Simulation summary

HSE06+D3(BJ) run on IrSnS4 [P2/m, no. 10] finished: formation energy = -0.57 eV per atom
AM05 run on Rh3GaC [Pm-3m, no. 221] finished: formation energy = -0.16 eV per atom
GGA-PBEsol run on InGa5AsP5 [P3m1, no. 156] finished: formation energy = -0.33 eV per atom
vdW-DF-C09 run on C24H12Cl6 [P-1, no. 2] (remark: doubtful: it includes the strain energy of another functional's geometry) finished: formation energy = 0.18 eV per atom
PET-OMat-S (machine-learned potential) run on PdNi2Sn [P4/mmm] finished: formation energy = -0.26 eV per atom
PET-OMat-S (machine-learned potential) run on FeMo4CoAl6 [Amm2, no. 38] finished: formation energy = -0.08 eV per atom
MACE-MPA-0 (machine-learned potential) run on PtZn2Ge [P6_3/mmc, no. 194] finished: formation energy = -0.29 eV per atom
GGA-PBEsol run on HfCr3C2N2 [R-3m, no. 166] (remark: not the ground state) finished: formation energy = -0.38 eV per atom
GGA-PBEsol run on ScTi4Al5 [P4/mmm] finished: formation energy = -0.41 eV per atom
LDA run on In7P2AsSb4 [R3m, no. 160] (remark: doubtful: it includes the strain energy of another functional's geometry) finished: formation energy = -0.09 eV per atom
MS1 run on Ca3La6BC2Ga3 [C2/m] (remark: doubtful: it includes the strain energy of another functional's geometry) finished: formation energy = -0.12 eV per atom
rev-vdW-DF2 run on NbW2S8 [P-3m1] finished: formation energy = -0.42 eV per atom
r²SCAN+rVV10 run on Pt2NiRu3 [R3m, no. 160] finished: formation energy = 0.59 eV per atom
N12 run on NiPtAg12 [P-1, no. 2] (remark: doubtful: it includes the strain energy of another functional's geometry) finished: formation energy = 0.04 eV per atom
GGA-PBEsol run on ordered Au2SiTe0.5Se2.5 [Cm, no. 8] finished: formation energy = -0.05 eV per atom
rVV10 run on C5FeSe5 [C2/c, no. 15] finished: formation energy = 0.92 eV per atom